crystal	system	functional	remark	result
hydrogen interstitial in low-density a-InGaZnO₄ with a density of 5.53 g cm⁻³	168-atom model no. 3	HISS + transition-state theory with r2SCAN prefactors	a learned potential made the glass; the activation energy is too high, to judge by measurements; the highest saddle's energy is only estimated	activation energy of the defect's diffusivity (charge +1, 100 to 400 °C) 1.43 eV; log10 of the diffusivity's Arrhenius prefactor in cm²/s (charge +1, 100 to 400 °C) -2.3
H interstitial in amorphous In-Ga-Zn-O (In:Ga:Zn = 1:1:2)	averaged over samples	HISS + transition-state theory with r2SCAN prefactors	a learned potential made the glass; the activation energy is too high, to judge by measurements	activation energy of the defect's diffusivity (charge +1, 100 to 400 °C) 1.25 eV
oxygen vacancy in amorphous In–Ga–Zn–O (In:Ga:Zn = 1:3:2)	168-atom model no. 4	DD-PBE0 + transition-state theory with r2SCAN prefactors	a learned potential made the glass; not checked against measurements; corrected for the glass's own relaxation	activation energy of the defect's diffusivity (charge +2, 100 to 400 °C) 1.62 eV; log10 of the diffusivity's Arrhenius prefactor in cm²/s (charge +2, 100 to 400 °C) -0.8
interstitial hydrogen in amorphous indium zinc oxide (In:Zn = 1:1)	162-atom model no. 7	r2SCAN + transition-state theory	a learned potential made the glass; the activation energy is too high, to judge by measurements	activation energy of the defect's diffusivity (charge +1, 100 to 400 °C) 1.13 eV; log10 of the diffusivity's Arrhenius prefactor in cm²/s (charge +1, 100 to 400 °C) -1.4
interstitial hydrogen in amorphous indium zinc oxide (In:Zn = 1:2)	averaged over samples	r2SCAN + transition-state theory	a learned potential made the glass; the activation energy is too high, to judge by measurements	activation energy of the defect's diffusivity (charge +1, 100 to 400 °C) 1.25 eV
interstitial H in amorphous In-Ga-Zn oxide (In:Ga:Zn = 1:2:1)	171-atom sample no. 6	HSE06 + transition-state theory with r2SCAN prefactors	a learned potential made the glass; the activation energy is too high, to judge by measurements	activation energy of the defect's diffusivity (charge +1, 100 to 400 °C) 1.19 eV; log10 of the diffusivity's Arrhenius prefactor in cm²/s (charge +1, 100 to 400 °C) -1.8
oxygen vacancy in amorphous In–Ga–Zn–O (In:Ga:Zn = 1:3:6)	averaged over samples	DD-PBE0 + transition-state theory with r2SCAN prefactors	a learned potential made the glass; not checked against measurements	activation energy of the defect's diffusivity (charge +2, 100 to 400 °C) 1.55 eV
H interstitial in amorphous In-Ga-Zn-O (In:Ga:Zn = 3:1:2)	168-atom model no. 6	HSE06 (relaxed in HSE06) + transition-state theory with r2SCAN prefactors	a learned potential made the glass; the activation energy is too high, to judge by measurements; the highest saddle's energy is only estimated; corrected for the glass's own relaxation	activation energy of the defect's diffusivity (charge +1, 100 to 400 °C) 1.07 eV; log10 of the diffusivity's Arrhenius prefactor in cm²/s (charge +1, 100 to 400 °C) -2.2
oxygen vacancy in amorphous In–Ga–Zn–O (In:Ga:Zn = 2:1:1)	171-atom model no. 1	r2SCAN + transition-state theory	a learned potential made the glass; not checked against measurements; corrected for the glass's own relaxation	activation energy of the defect's diffusivity (charge +2, 100 to 400 °C) 1.47 eV; log10 of the diffusivity's Arrhenius prefactor in cm²/s (charge +2, 100 to 400 °C) -0.9
interstitial hydrogen in amorphous gallium zinc oxide (Ga:Zn = 2:1)	averaged over samples	HISS + transition-state theory with r2SCAN prefactors	a learned potential made the glass; the activation energy is too high, to judge by measurements	activation energy of the defect's diffusivity (charge +1, 100 to 400 °C) 1.37 eV
an O vacancy in amorphous Ga-Zn oxide (Ga:Zn = 5:1)	174-atom sample no. 8	r2SCAN + transition-state theory	a learned potential made the glass; not checked against measurements	activation energy of the defect's diffusivity (charge +2, 100 to 400 °C) 1.88 eV; log10 of the diffusivity's Arrhenius prefactor in cm²/s (charge +2, 100 to 400 °C) -1.3
interstitial H in amorphous In-Ga-Zn oxide (In:Ga:Zn = 4:1:1)	mean over samples	HSE06 + transition-state theory with r2SCAN prefactors	a learned potential made the glass; the activation energy is too high, to judge by measurements	activation energy of the defect's diffusivity (charge +1, 100 to 400 °C) 1.36 eV
interstitial hydrogen in amorphous indium zinc oxide (In:Zn = 1:3)	153-atom model no. 3	HSE06 (relaxed in HSE06) + transition-state theory with r2SCAN prefactors	a learned potential made the glass; the activation energy is too high, to judge by measurements	activation energy of the defect's diffusivity (charge +1, 100 to 400 °C) 1.48 eV; log10 of the diffusivity's Arrhenius prefactor in cm²/s (charge +1, 100 to 400 °C) -0.9
oxygen vacancy in amorphous In–Ga–Zn–O (In:Ga:Zn = 3:2:1)	174-atom model no. 1	HSE06 + transition-state theory with r2SCAN prefactors	a learned potential made the glass; not checked against measurements	activation energy of the defect's diffusivity (charge +2, 100 to 400 °C) 1.50 eV; log10 of the diffusivity's Arrhenius prefactor in cm²/s (charge +2, 100 to 400 °C) -0.2
missing oxygen atom in amorphous In-Ga oxide with an In-to-Ga atomic ratio of 1:2	180-atom model no. 1	HSE06 + transition-state theory with r2SCAN prefactors	a learned potential made the glass; not checked against measurements; a lower path may be missing	activation energy of the defect's diffusivity (charge +2, 100 to 400 °C) 1.33 eV; log10 of the diffusivity's Arrhenius prefactor in cm²/s (charge +2, 100 to 400 °C) -0.1
missing oxygen atom in amorphous Ga-Zn oxide with an Ga-to-Zn atomic ratio of 1:2	156-atom model no. 1	DD-PBE0 + transition-state theory with r2SCAN prefactors	a learned potential made the glass; not checked against measurements	activation energy of the defect's diffusivity (charge +2, 100 to 400 °C) 1.52 eV; log10 of the diffusivity's Arrhenius prefactor in cm²/s (charge +2, 100 to 400 °C) -1.1
interstitial hydrogen in amorphous indium gallium oxide (In:Ga = 2:1)	averaged over samples	HSE06 (relaxed in HSE06) + transition-state theory with r2SCAN prefactors	a learned potential made the glass; the activation energy is too high, to judge by measurements	activation energy of the defect's diffusivity (charge +1, 100 to 400 °C) 1.29 eV
H interstitial in amorphous In-Ga-Zn-O (In:Ga:Zn = 1:4:1)	174-atom model no. 4	HSE06 + transition-state theory with r2SCAN prefactors	a learned potential made the glass; the activation energy is too high, to judge by measurements	activation energy of the defect's diffusivity (charge +1, 100 to 400 °C) 1.57 eV; log10 of the diffusivity's Arrhenius prefactor in cm²/s (charge +1, 100 to 400 °C) -1.7
H interstitial in amorphous In-Ga-Zn-O (In:Ga:Zn = 5:1:6)	162-atom model no. 7	HSE06 + transition-state theory with r2SCAN prefactors	a learned potential made the glass; the activation energy is too high, to judge by measurements	activation energy of the defect's diffusivity (charge +1, 100 to 400 °C) 1.08 eV; log10 of the diffusivity's Arrhenius prefactor in cm²/s (charge +1, 100 to 400 °C) -1.7